Computed values

bare Al(111), C atom (in CH3; bonded to 3 H, and to Al of the surface) of the adsorbed product of the step Pt(MeCp)Me3 → Pt(MeCp)Me2* + Me*, coverage 0.91 per nm²
functional: PBEsol ΔSCF on r2SCAN+rVV10 geometries
remark: not checked against measurements; the product may have lower forms
core-level C 1s binding-energy shift (relative to C bonded to 3 H and C in gaseous Pt(MeCp)Me3, after adding the adsorbate-free surface's work function): -3.49 eV

the reaction CH2CHCH2* → CH2CHCH* + H* on Si-terminated MnP-type RhSi(011) (axes b < a < c) precovered with 10.1 Si per nm², 1.58 nm² cell
functional: optB88-vdW//rev-vdW-DF2
remark: the same calculation in rev-vdW-DF2 missed its lab check on clean surfaces' barriers; the surface itself rearranges; an adsorbed state may be short-lived; the search may have missed a lower arrangement of the layer
forward barrier Ea,fwd, referenced to the adsorbed reactant: 1.79 eV

bulk solid MnCl2 in R-3m, etch reaction MnCl2(s) + NMe3(g) → MnCl2(NMe3)(g)
functional: ωB97M-V//r2SCAN+rVV10
remark: only r2SCAN+rVV10 has a lab check's verdict
overall reaction energy per atom removed: 1.22 eV

layer of (001)-oriented m-HfO2 with an amorphous SiO2 underlayer, Si atom (bonded to 3 O at 1.63 to 1.66 Å and 1 Si at 2.47 Å; 1.4 Å from the defect's centre; 5.7 Å into the amorphous SiO2 from the interface) at an O vacancy (charge 0; 4.9 Å into the amorphous SiO2 from the interface) in a stack
functional: PBEsol ΔSCF on HSE06 geometries
remark: atoms' shifts narrowly missed their lab check; one small model of the interface; the frozen core made Si's shifts 12% too large in test molecules
Si 2p chemical shift relative to the same atom in the absence of the defect: -0.58 eV
ΔEB^initial(Si 2p) vs. the same atom without the defect: -0.08 eV
ΔEB^final(Si 2p), screening term only, vs. the same atom without the defect: -0.50 eV

gaseous Hf(GeH3)Cl3, name: trichloro(germyl)hafnium
functional: CCSD(T)//ωB97X-D3(BJ)
remark: not checked against measurements
vertical ionisation energy (VIE): 9.73 eV
adiabatic ionization energy: 9.00 eV
EA (vertical): 0.93 eV
adiabatic electron affinity: 1.36 eV
anion VDE: 2.05 eV

Ga vacancy with added 3 H near the interface of SiO2 on the polar faces of GaN, 3.3 Å deep in GaN, interface 1, Ga-face (0001) GaN/SiO2
functional: HSE06
remark: one site in one model
net spin moment of the cell at charge +1: 1 Bohr magnetons
Hirshfeld spin population of the most spin-polarized atom, N, charge state +1: 0.73 Bohr magnetons

amorphous mixed oxide of indium, gallium and zinc in the atomic proportions 1:4:1, O atom (neighbours Ga at 1.93 Å (which has 5 O), In at 2.11 Å (6 O), In at 2.27 Å (6 O)), defect-free, melt-quenched sample 2, broadened by 1 eV, energy scale aligned to the experimental peak of ZnO
functional: LAK with a full core hole on r2SCAN geometries
remark: such values missed their lab check; a learned potential made the glass
energy of the 5th of 5 peaks in the oxygen K-edge X-ray absorption spectrum: 545.0 eV

In-Zn-O in the amorphous phase (In:Zn at. ratio 1:3), O atom (bonded to 1 In and 3 Zn; 3.11 Å from the defect) at interstitial H (charge +1; as a hydroxyl; nearest metals Zn at 2.4 Å, Zn at 2.4 Å, Zn at 2.6 Å, Zn at 2.6 Å and In at 2.6 Å)
functional: r2SCAN
remark: such values missed their lab check; a learned potential made the glass
¹⁷O QCC (C_Q): -1.73 MHz
electric-field-gradient (EFG) asymmetry η: 0.13